Calculated properties

## B4 ZnO, N_O center, net spin 2 μB at charge +3 and 1 μB at charge +2
HISS + one-dimensional multiphonon theory with HSE06 coupling results
remark: one charge is never the lowest (negative U); the repulsion is overstated; such values missed their lab check badly, and real capture can be far faster
direct multiphonon-emission cross section for valence-band hole capture at 300 K, q = +2: 1.9e-20 cm²

## monoclinic HfO2, Y_Hf center, net spin 1 μB at charge 0 and 0 μB at charge -1
HISS + one-dimensional multiphonon theory with HSE06 coupling results
remark: the same atoms are lower as another defect; the host also self-traps holes; from an extrapolated curve; near or past the s-wave limit, so it only shows fast capture; such values missed their lab check badly, and real capture can be far faster
direct multiphonon-emission cross section for valence-band hole capture at 300 K, q = -1: 1.5e-12 cm²

## 4H-SiC, B_Si–Va_Si center, on the hexagonal site of Si and the hexagonal site of Si, net spin 3 μB at charge -2 and 2 μB at charge -3, in a metastable form at charge -3
r²SCAN + one-dimensional multiphonon theory with HSE06 coupling results
remark: the spin is unsure; the pair isn't bound at some charges; such values missed their lab check badly, and real capture can be far faster
electron capture cross-section σn at 300 K via direct multiphonon emission, defect charge q = -2 before capture: 1.3e-19 cm²

## 2H-AlN, Be_Al–Va_Al center, net spin 1 μB at charge -1 and 0 μB at charge -2
HISS + one-dimensional multiphonon theory with HSE06 coupling results
remark: the spin is unsure; may be a broken-symmetry spin state; the pair isn't bound at some charges; from an extrapolated curve; other routes probably dominate; such values missed their lab check badly, and real capture can be far faster
direct multiphonon-emission cross section for valence-band hole capture at 300 K, q = -2: 1.8e-20 cm²

## wurtzite GaN (space group P6_3mc), Ni_Ga center, net spin 3 μB at charge 0 and 2 μB at charge -1
HSE06 + one-dimensional multiphonon theory results
remark: from an extrapolated curve; such values missed their lab check badly, and real capture can be far faster
electron capture cross-section σn at 300 K via direct multiphonon emission, defect charge q = 0 before capture: 2.5e-20 cm²
electron capture cross-section σn at 150 K via direct multiphonon emission, defect charge q = 0 before capture: 1.7e-20 cm²
electron capture cross-section σn at 450 K via direct multiphonon emission, defect charge q = 0 before capture: 5.4e-20 cm²
electron capture coefficient Cn at 300 K by direct multiphonon capture, initial charge state 0: 6.4e-13 cm³/s
activation energy of the electron capture cross-section near 300 K, charge state 0: 0.04 eV

## β-Si3N4, Ir_Si center, net spin 0 μB at charge +1 and 1 μB at charge 0
HISS + one-dimensional multiphonon theory with HSE06 coupling results
remark: depends on where the coupling is taken; such values missed their lab check badly, and real capture can be far faster
direct multiphonon-emission cross section for valence-band hole capture at 300 K, q = 0: 8.6e-19 cm²

## zinc-blende SiGe (space group F-43m), vacancy of Si next to interstitial F, an ordered alloy, net spin 0 μB at charge +1 and 1 μB at charge 0
DD-r²SCAN + one-dimensional multiphonon theory with HSE06 coupling results
remark: the same atoms are lower as another defect; the carrier changes its orbital on the way; from an extrapolated curve; other routes probably dominate; such values missed their lab check badly, and real capture can be far faster
electron capture cross-section σn at 300 K via direct multiphonon emission, defect charge q = +1 before capture: 2.8e-24 cm²

## diamond cubic Si, N_i center, net spin 1 μB at charge 0 and 0 μB at charge -1, in a metastable form at charge -1
HSE06 + one-dimensional multiphonon theory results
remark: such values missed their lab check badly, and real capture can be far faster
electron capture cross-section σn at 300 K via direct multiphonon emission, defect charge q = 0 before capture: 3.8e-14 cm²
electron capture cross-section σn at 150 K via direct multiphonon emission, defect charge q = 0 before capture: 5.8e-14 cm²
electron capture cross-section σn at 450 K via direct multiphonon emission, defect charge q = 0 before capture: 2.9e-14 cm²
electron capture coefficient Cn at 300 K by direct multiphonon capture, initial charge state 0: 8e-07 cm³/s
activation energy of the electron capture cross-section near 300 K, charge state 0: -0.02 eV

## cubic Y2O3 (space group Ia-3), vacancy of O, net spin 0 μB at charge +2 and 1 μB at charge +1
r²SCAN + one-dimensional multiphonon theory with HSE06 coupling results
remark: the host also self-traps holes; other routes probably dominate; such values missed their lab check badly, and real capture can be far faster
direct multiphonon-emission cross section for valence-band hole capture at 300 K, q = +1: 1.7e-24 cm²

## zinc-blende ZnS (space group F-43m), Sn on Zn's site, net spin 0 μB at charge +2 and 1 μB at charge +1
r²SCAN + one-dimensional multiphonon theory with HSE06 coupling results
remark: from an extrapolated curve; other routes probably dominate; such values missed their lab check badly, and real capture can be far faster
electron capture cross-section σn at 300 K via direct multiphonon emission, defect charge q = +2 before capture: 4.9e-17 cm²

## monoclinic Ga1 In1 O4 Zn1 (space group P2/m), Hf_In–Va_O center, with its cations ordered, on the In site with 6 O neighbours at a mean 2.19 Å and the O site with 1 Ga + 3 In neighbours at a mean 2.15 Å, net spin 1 μB at charge +2 and 0 μB at charge +1, in a metastable form at charge +1
DD-r²SCAN + one-dimensional multiphonon theory with HSE06 coupling results
remark: one charge is never the lowest (negative U); the pair isn't bound at some charges; near or past the s-wave limit, so it only shows fast capture; such values missed their lab check badly, and real capture can be far faster
electron capture cross-section σn at 300 K via direct multiphonon emission, defect charge q = +2 before capture: 1.1e-11 cm²

## sapphire (Al2O3), C_i center, net spin 0 μB at charge +4 and 1 μB at charge +3, in a metastable form at charge +3
HSE06 + one-dimensional multiphonon theory results
remark: the same atoms are lower as another defect; an unsure charge correction; from an extrapolated curve; near or past the s-wave limit, so it only shows fast capture; such values missed their lab check badly, and real capture can be far faster
electron capture cross-section σn at 300 K via direct multiphonon emission, defect charge q = +4 before capture: 1.5e-12 cm²
electron capture cross-section σn at 150 K via direct multiphonon emission, defect charge q = +4 before capture: 2.4e-12 cm²
electron capture cross-section σn at 450 K via direct multiphonon emission, defect charge q = +4 before capture: 1.2e-12 cm²
electron capture coefficient Cn at 300 K by direct multiphonon capture, initial charge state +4: 2.7e-05 cm³/s
activation energy of the electron capture cross-section near 300 K, charge state +4: -0.02 eV

## ZB GaAs, Re_Ga center, net spin 1 μB at charge +1 and 0 μB at charge 0
r²SCAN + one-dimensional multiphonon theory with HSE06 coupling results
remark: from an extrapolated curve; other routes probably dominate; such values missed their lab check badly, and real capture can be far faster
direct multiphonon-emission cross section for valence-band hole capture at 300 K, q = 0: 9.7e-18 cm²

## diamond-cubic Ge (space group Fd-3m), Ag on Ge's site, net spin 1 μB at charge -2 and 0 μB at charge -3
HISS + one-dimensional multiphonon theory with HSE06 coupling results
remark: such values missed their lab check badly, and real capture can be far faster
electron capture cross-section σn at 300 K via direct multiphonon emission, defect charge q = -2 before capture: 2.2e-19 cm²

## beta-Ga2O3 (space group C2/m), Cr on Ga's site, on the Ga site with 6 O neighbours at a mean 2.00 Å, net spin 2 μB at charge +1 and 3 μB at charge 0
r²SCAN + one-dimensional multiphonon theory with HSE06 coupling results
remark: other routes probably dominate; such values missed their lab check badly, and real capture can be far faster
electron capture cross-section σn at 300 K via direct multiphonon emission, defect charge q = +1 before capture: 1.1e-23 cm²

## monoclinic Hf1 O4 Zr1 (space group Pc), Mn_Hf center, net spin 4 μB at charge -1 and 5 μB at charge -2
r²SCAN + one-dimensional multiphonon theory with HSE06 coupling results
remark: from an extrapolated curve; such values missed their lab check badly, and real capture can be far faster
electron capture cross-section σn at 300 K via direct multiphonon emission, defect charge q = -1 before capture: 8e-19 cm²

## monoclinic ZrO2 (space group P2_1/c), S_O center, on the O site with 3 Zr neighbours at a mean 2.09 Å, net spin 0 μB at charge +2 and 1 μB at charge +1
r²SCAN + one-dimensional multiphonon theory with HSE06 coupling results
remark: it has rearranged away from the named sites; one charge is never the lowest (negative U); the carrier changes its orbital on the way; the host also self-traps holes; depends on where the coupling is taken; such values missed their lab check badly, and real capture can be far faster
direct multiphonon-emission cross section for valence-band hole capture at 300 K, q = +1: 9.4e-18 cm²

## alpha-quartz SiO2 (space group P3221), As on Si's site next to interstitial H, net spin 1 μB at charge -1 and 0 μB at charge -2, in a metastable form at charge -2
HISS + one-dimensional multiphonon theory with HSE06 coupling results
remark: it has rearranged away from the named sites; one charge is never the lowest (negative U); the pair isn't bound at some charges; the repulsion is overstated; such values missed their lab check badly, and real capture can be far faster
electron capture cross-section σn at 300 K via direct multiphonon emission, defect charge q = -1 before capture: 1.3e-21 cm²

## B1 MgO, S_O center, net spin 0 μB at charge +2 and 1 μB at charge +1
DD-r²SCAN + one-dimensional multiphonon theory with HSE06 coupling results
remark: a lower electronic state was found; one vibration describes it poorly; such values missed their lab check badly, and real capture can be far faster
direct multiphonon-emission cross section for valence-band hole capture at 300 K, q = +1: 1.9e-19 cm²

## zinc-blende InP, Ga_P center, net spin 1 μB at charge -1 and 0 μB at charge -2
r²SCAN + one-dimensional multiphonon theory with HSE06 coupling results
remark: other routes probably dominate; such values missed their lab check badly, and real capture can be far faster
electron capture cross-section σn at 300 K via direct multiphonon emission, defect charge q = -1 before capture: 1e-17 cm²

## bixbyite In2O3 (space group Ia-3), Fe on In's site, on the In site with 6 O neighbours at a mean 2.19 Å, net spin 4 μB at charge +1 and 5 μB at charge 0
r²SCAN + one-dimensional multiphonon theory with HSE06 coupling results
remark: the host also self-traps holes; from an extrapolated curve; such values missed their lab check badly, and real capture can be far faster
direct multiphonon-emission cross section for valence-band hole capture at 300 K, q = 0: 2.9e-15 cm²